Simulation summary

formula	space group	measured	theory	theoretical band gap E<sub>g</sub> [eV]
CuGaGeS<sub>4</sub>	I-4	-	HSE06 hybrid DFT	2.76
ordered Mg<sub>0.125</sub>Zn<sub>0.875</sub>SiSb<sub>0.5</sub>As<sub>1.5</sub>	P1	-	r2SCANh	1.50
AgAuTeS<sub>3</sub>	P2<sub>1</sub>/m	-	r2SCANh	0.61
Zn<sub>3</sub>MoN<sub>4</sub>	Pmn2<sub>1</sub>	-	an optimally tuned hybrid with spin-orbit coupling	3.34
ordered Mg<sub>0.2</sub>Zn<sub>0.8</sub>O	P3m1	Mg0.2Zn0.8O (alloy, wurtzite, P63mc): optical gap 3.75 eV (film, 300 K, nominal composition, Mg fraction 0.1725 by EDX, Tauc plot of absorption)	r2SCAN+rVV10	1.42
Pb<sub>15</sub>SnO<sub>16</sub>	Cm	-	HSE06+D3	2.50
Sr<sub>7</sub>In<sub>3</sub>O<sub>2</sub>	I4/mmm	-	r2SCAN meta-GGA	0.00
FeAsS	P21/c	band gap 0.78 eV	r2SCAN+rVV10	0.84